DFT-r2SCAN gives Cu3Rh4O8 (R-3m) (remark: the magnetic order is undecided) a magnetic moment of 0.1 μB per atom.
r²SCAN+rVV10 predicts that Cs4OF2 (Cmmm) has a magnetic moment of 0.0 μB per atom.
r²SCAN+rVV10 predicts that gamma-CuI (F-43m) has a magnetic moment of 0.0 μB per atom.
r²SCAN+rVV10 predicts that Ga4Te3Se3 (P1) has a magnetic moment of 0.0 μB per atom.
DFT-r2SCAN gives Nb2O5 (C2) a magnetic moment of 0.0 μB per atom.
DFT-r2SCAN predicts that Na5Ca4(AsO4)4F (I-4) has a magnetic moment of 0.0 μB per atom.
r²SCAN+rVV10 predicts that SnBi6Sb2Se (Imm2) has a magnetic moment of 0.0 μB per atom.
r²SCAN+rVV10 predicts that CsPaI6 (R-3m) has a magnetic moment of 0.0 μB per atom.